{"compound": "Mg2P2Ru5Si", "space_group": "P4/mbm, tetragonal", "method": "r2SCAN", "density of states at the Fermi level [per eV per atom]": 0.43}
{"compound": "SrInAl intermetallic", "space_group": "C2/m, monoclinic", "method": "r2SCAN", "lightness in the CIE L*a*b* color space": 82, "a*": -3, "b* (CIELAB color)": 0.00, "metric chroma C*ab": 3}
{"compound": "strontium yttrium gold telluride SrYAuTe3", "space_group": "Pnma, orthorhombic", "method": "r2SCAN+rVV10", "strontium electric field gradient (Vzz) [×10²¹ V/m²]": 1.21, "EFG asymmetry parameter η at the Sr site": 0.88, "abs(CQ) for Sr [MHz]": 8.92, "frequency of the uppermost Sr NQR line [MHz]": 1.39, "yttrium electric field gradient (Vzz) [×10²¹ V/m²]": 1.98, "EFG asymmetry parameter η at the Y site": 0.49}
{"compound": "LaScMgZn", "space_group": "P4mm", "method": "r2SCAN", "per-atom electron population of the occupied Zn(3d) states": 9.9, "Zn 3d-band center vs. EF (occupied states) [eV]": -7.17}
{"compound": "Rb3EuV2O8", "space_group": "P-3m1", "method": "r2SCAN", "vanadium electric field gradient (Vzz) [×10²¹ V/m²]": -1.90, "EFG asymmetry parameter η at the V site": 0.00, "abs(CQ) for V [MHz]": 2.39, "frequency of the uppermost V NQR line [MHz]": 0.512}
{"compound": "O6PbPtTe", "space_group": "P-31c, trigonal", "method": "r2SCAN", "density of states effective mass for electrons [mₑ]": 5.4, "Nc at room temperature [per cm³]": 3.1e+20, "energy separation between the two lowest conduction bands [eV]": 0.04, "mh* [mₑ]": 2.5, "m*_DOS,h [mₑ]": 5.6, "VB effective density of states at room temperature [per cm³]": 3.3e+20}
{"compound": "Zn3GeF8", "space_group": "Cm", "method": "r2SCAN", "r²SCAN energy gap without spin-orbit interaction [eV]": 4.53}
{"compound": "VNi14Rh intermetallic", "space_group": "Amm2, orthorhombic", "method": "r2SCAN", "distance between nearest nickel atoms [Å]": 2.45, "minimum V–Rh interatomic distance [Å]": 2.48}
{"compound": "Fe4Ir", "space_group": "I4/m", "method": "r2SCAN", "density of states at the Fermi level [per eV per atom]": 0.43}
{"compound": "Y6Pt13Ga4", "space_group": "Im-3m", "method": "r2SCAN", "yttrium 4d density of states at the Fermi energy per eV per yttrium atom": 0.40, "platinum 5d density of states at the Fermi energy per eV per platinum atom": 0.11, "gallium 4s density of states at the Fermi energy per eV per gallium atom": 0.027, "gallium 4p density of states at the Fermi energy per eV per gallium atom": 0.27}
{"compound": "LaWO4Cl", "space_group": "Pnma", "method": "r2SCAN shifted to the HSE06 gap", "E_onset (direct absorption, α = 1/μm) [eV]": 5.09, "theoretical absorption onset relative to the band gap [eV]": 0.36, "E_onset (direct absorption, α = 10/μm) [eV]": 5.66, "direct absorption coefficient at 589 nm [per μm]": 0.00, "ideal solar cell efficiency for a 0.5 μm thick absorber with direct absorption only [%]": 0.0}
{"compound": "ZrNiRhIr intermetallic", "space_group": "Pmmm, orthorhombic", "method": "r2SCAN", "abs(CQ) for Ni [MHz]": 3.13, "frequency of the uppermost Ni NQR line [MHz]": 1.56, "rhodium electric field gradient (Vzz) [×10²¹ V/m²]": -5.80, "EFG asymmetry parameter η at the Rh site": 0.68}
{"compound": "Pd2SbTe2", "space_group": "P63/mmc, hexagonal", "method": "r2SCAN+rVV10", "reflection dip wavelength λ_dip [nm]": 650, "dip reflectivity R_dip [%]": 62}
{"compound": "scandium nickel phosphide Sc2NiP2", "space_group": "P63/mmc, hexagonal", "method": "r2SCAN", "ε″ (interband, 0.5 eV)": 3.8, "ε″ (interband, 0.75 eV)": 17, "ε″ (interband, 1 eV)": 25, "ε″ (interband, 1.25 eV)": 25, "ε″ (interband, 1.5 eV)": 15, "ε″ (interband, 2 eV)": 9.5}
{"compound": "KTl2UBr6", "space_group": "R3", "method": "r2SCAN+U", "modulus of the U atomic spin moment with SO coupling [μB]": 2.68, "total spin magnetic moment with spin-orbit coupling [μB per formula unit]": 2.90}
{"compound": "Au4SnBi intermetallic", "space_group": "F-43m, cubic", "method": "r2SCAN", "per-atom electron population of the occupied Au(5d) states": 9.7, "Au 5d-band center vs. EF (occupied states) [eV]": -4.32, "per-atom electron population of the occupied Sn(5s) states": 1.9, "Sn 5s-band center vs. EF (occupied states) [eV]": -6.48, "per-atom electron population of the occupied Sn(5p) states": 2.4, "Sn 5p-band center vs. EF (occupied states) [eV]": -3.43}